First-principles data

Task: estimate the r2SCAN+rVV10 result for the (010) surface plane of AsCs₄F₃ [Cmcm].
Answer: E_surf 0.15 J/m²

Task: estimate the r2SCAN result for GaO₄Os [C2/m].
Answer: formation enthalpy -1.49 eV atom⁻¹

Q: What does r2SCAN give for Cs₂O₃Sn₂ [I2₁3]?
A: The magnetic moment per atom is 0.00 μB per atom.

Task: estimate the DD-r2SCANH with spin-orbit coupling result for OsSi2P4 [Cm].
Answer: DD-r²SCANH direct–fundamental gap difference Eg,dir − Eg 1.07 eV

Task: estimate the r2SCAN result for a neutral Fe vacancy in LiFeIr3Al [Amm2] (Fe-rich).
Answer: defect formation energy 2.79 eV

Task: estimate the r2SCAN result for Al₂B₆Fe₃Ni₁₈ [R3̄m].
Answer: incompressibility 229 GPa

Q: What does r2SCAN give for Mn2CoAs3 [R-3m]?
A: The atomic volume is 16.3 A^3/atom.

Task: estimate the r2SCAN+rVV10 result for OsRhS₂SbTe [P2₁].
Answer: incompressibility 149 GPa

Q: What does r2SCAN give for C₃ScTa₂ [C2/m]?
A: The incompressibility is 279 GPa.

Q: What does r2SCAN give for Os₂ReW [Cmcm]?
A: The calculated VBM–CBM gap is 0.00 eV.

Task: estimate the r2SCAN result for CsSc4S6 [C2/m].
Answer: magnetic moment per atom 0.00 μB per atom

Q: What does r2SCAN0 give for F₄₂Pd₇SrZn₆ [R3̄]?
A: The calculated VBM–CBM gap is 5.23 eV.

Task: estimate the r2SCAN+rVV10 result for Bi₄Pt₃Rh₃Sn₂ [P3̄m1].
Answer: calculated VBM–CBM gap 0.00 eV

Task: estimate the HSE06 result for Ca7Cu8NiO16 [Amm2].
Answer: atomic volume 11.9 A^3/atom

Q: What does HSE06 give for Mg₂₃Mo₈O₄₈Os [P1]?
A: The bandgap calculated with spin–orbit coupling (SOC) is 1.31 eV, the ρ_calc is 4.54 g/cc and the energy relative to competing phases is 86 meV/atom.

Task: estimate the r2SCAN result for Ba₂Cu₇Mg₄Pt₂ [R3̄m].
Answer: ρ_calc 6.95 g/cc, energy relative to competing phases 71 meV/atom, cohesive energy per atom 3.58 eV atom⁻¹ and density of states at the Fermi energy 0.31 per eV per atom